1. Ga2AlP2As [Cm]: PBEsol E_f -0.42 eV atom⁻¹
2. BAlPSb [#160]: PET-MAD-S 1.6 (machine-learned potential) lowest ω_opt(Γ) (< 0 if imaginary) 99.89 1/cm, κl,avg (300 K) 80.11 W/m-K, phonon thermal conductivity κph in the plane normal to c at 300 K 90.15 W/m-K, κL along the c axis at 300 K 60.01 W/m-K, mean phonon thermal conductivity κph at 300 K, excluding phonon-isotope scattering 83.22 W/m-K
3. CuAu-ordered Ga0.5Al0.5N, shear strain of +1.12% between the [100] and [001] directions: PBEsol lowest ω_opt(Γ) (< 0 if imaginary) 251.8 1/cm, κl,avg (300 K) 132.6 W/m-K, phonon thermal conductivity κph in the plane normal to c at 300 K 145.0 W/m-K, κL along the c axis at 300 K 107.9 W/m-K, mean phonon thermal conductivity κph at 300 K, excluding phonon-isotope scattering 141.4 W/m-K
4. AlB3N4 [Cm], +1.6% uniaxial strain along [100], other dimensions held: RS-DDH computed band gap 4.30 eV